Compound, Space group, System, Functional, Result
AlF5Zn, "Immm, orthorhombic", n-type conduction, r2SCAN + SOC, Seebeck coefficient at 600 K and a carrier concentration of 1e+18 cm⁻³ -511 uV/K; Seebeck coefficient at 600 K and a carrier concentration of 1e+19 cm⁻³ -315 uV/K; Seebeck coefficient at 600 K and a carrier concentration of 1e+20 cm⁻³ -137 uV/K
MnHC2O3, "P2_1/c, monoclinic", -, r2SCAN meta-GGA, per cent change in a-axis length for a unit-cell volume change of 1 per cent 0.45; relative change in lattice constant b (%) for a volume expansion of 1% 0.14; percent expansion of the c axis for 1% volume expansion 0.63
CuInS5Zn3, "P1, triclinic", -, r2SCAN meta-GGA, ε_s 9.2
Pd5TlP, P4/mmm, -, PBEsol + SOC, ħω_p 3.2 eV; rms Fermi velocity √⟨v_F²⟩ 0.66 ×10⁶ m/s; ω_log 13 meV; coupling-weighted RMS phonon energy 18 meV; λ⟨ω²⟩ 40 meV²; λ-weighted median phonon energy 13 meV
Ca3TeO6, P21/c, holes, HSE06 + SOC, Seebeck coefficient at 300 K and a carrier concentration of 1e+18 cm⁻³ 772 uV/K; Seebeck coefficient at 300 K and a carrier concentration of 1e+19 cm⁻³ 573 uV/K; Seebeck coefficient at 300 K and a carrier concentration of 1e+20 cm⁻³ 376 uV/K; Seebeck coefficient at 300 K and a carrier concentration of 1e+21 cm⁻³ 185 uV/K
CuKO4P, "Cmce, orthorhombic", -, r2SCAN meta-GGA, average vibrational frequency of the potassium atoms 120 cm^-1; average vibrational frequency of the copper atoms 215 cm^-1; average vibrational frequency of the phosphorus atoms 624 cm^-1; average vibrational frequency of the oxygen atoms 500 cm^-1
As2MnO4, "P4_2/mbc, tetragonal", -, r2SCAN+U, frequency of the highest phonon mode 820 cm^-1; phonon band centre 325 cm^-1; θ_D (from mean phonon frequency) 624 K; largest gap in the phonon spectrum 86 cm^-1; zero-point vibrational energy 60.5 meV per atom; specific heat capacity at constant volume c_V (T = 298 K) 0.514 J g⁻¹ K⁻¹
Mn2O4Sn, "Imma, orthorhombic", -, r2SCAN+U, "O a-axis RMS displacement at 298 K 0.082 Å; b-axis RMS displacement of O at 298 K 0.076 Å; u_rms,∥c(O, 298 K) 0.078 Å"
Fe2Nd2O3Se2, "I4/mmm, tetragonal", absolute temperature 300 K, r2SCAN meta-GGA, 50% thermal conductivity accumulation frequency at 100 nm grain size 93 cm^-1; 90% thermal conductivity accumulation frequency at 100 nm grain size 400 cm^-1
Zn(N3)2, C2, holes, HSE06 + SOC, Seebeck coefficient at 600 K and a carrier concentration of 1e+18 cm⁻³ 712 uV/K; Seebeck coefficient at 600 K and a carrier concentration of 1e+19 cm⁻³ 514 uV/K; Seebeck coefficient at 600 K and a carrier concentration of 1e+20 cm⁻³ 320 uV/K; Seebeck coefficient at 600 K and a carrier concentration of 1e+21 cm⁻³ 153 uV/K
BaMnO6SrW, "F-43m, cubic", -, r2SCAN+U, calculated minimum direct band gap 2.18 eV; calculated energy gap including spin-orbit interaction 2.15 eV
nadorite (ClO2PbSb), -, n-type conduction, HSE06 + SOC, "max. power factor/τ (Seebeck magnitude ≥ 100 μV/K, T = 900 K) 12 ×10¹⁰ W/(m K² s)"